Calculated properties

Calculations on Sc$_{2}$RhNi in No. 123 with DFT-LDA yield a formation enthalpy of -0.76 eV per atom.
Calculations on PdSi$_{2}$ in No. 140 with HSE06 hybrid DFT yield a theoretical energy band gap of 0.00 eV.
Calculations on Ba$_{2}$Mg$_{2}$As$_{2}$O in No. 139 with r2SCAN meta-GGA yield a theoretical energy band gap of 0.69 eV.
With DFT-LDA, we obtain for TiP$_{4}$ in No. 12 a theoretical energy band gap of 0.00 eV.
Calculations on NbWTiO$_{9}$ in No. 156 with DFT (PBEsol) (remark: doubtful: the cell isn't fully relaxed) yield a formation enthalpy of -2.01 eV per atom.
With r2SCAN meta-GGA, we obtain for rutile SnO$_{2}$ ([110] axis strained by +1.6%, remaining dimensions unchanged) a lowest zone-center optical phonon frequency (negative if imaginary) of 129.1 cm-1.
With HSE06 hybrid DFT, we obtain for Cs$_{3}$K$_{2}$AgSb$_{2}$ in No. 166 (biaxially strained by -3% in the (0001) plane) (remark: without LO-TO splitting) a highest optical phonon frequency at Γ of 171 cm-1.
With revTPSS, we obtain for RhCu$_{3}$ in No. 25 (remark: doubtful) an average v$_{F}$ of 3.611 10⁵ m/s.
With vdW-DF2, we obtain for AgAlS$_{2}$ in No. 166 a formation enthalpy of -0.91 eV per atom.
With r2SCAN meta-GGA, we obtain for KTiF$_{5}$ in No. 71 (remark: doubtful) a CBM effective mass of 4.13 mₑ.
With DFT-LDA, we obtain for CdSiAs$_{2}$ in No. 115 an elastic stiffness c33 of 110.2 GPa, an elastic stiffness c44 of 38.76 GPa, a Voigt-Reuss-Hill Poisson ratio ν$_{VRH}$ of 0.329, a polycrystalline longitudinal sound velocity of 4.529 km/s, a speed of sound (shear waves, polycrystal) of 2.287 km/s and a θ$_{D}$^el of 267.8 K.
Calculations on AgBaIrH$_{6}$ in No. 216 (in the unit cell of NaBaIrH$_{6}$) with HSE06 hybrid DFT yield a theoretical energy band gap of 4.41 eV.
With PBEsol+U, we obtain for scheelite-type ScVO$_{4}$ (biaxially strained by -1.5% in the (001) plane) a strain energy of 5.567 meV atom⁻¹ and a half-trace of the in-plane stress tensor (compression negative) of -5.548 GPa.
Calculations on Y$_{2}$GaTe in No. 166 with r2SCAN meta-GGA yield a density ρ of 5.637 g/cm3, a mean nearest-neighbour (NN) spacing of 2.994 angstrom, a cell parameter a of 4.117 angstrom, a c-axis length of 22.59 angstrom and a ⟨d$_{NN}$⟩ (Y site, 6-fold coordination) of 3.034 angstrom.
Calculations on Sc$_{2}$Ag$_{2}$AlIn in No. 6 with OFR2 yield a mean density of states in a window of roughly ±0.4 eV centred on E$_{F}$ of 0.668 states/eV per atom.
With DD-PBE0, we obtain for Y$_{2}$Sc$_{3}$In$_{2}$N$_{7}$ in No. 160 a theoretical energy band gap of 1.43 eV.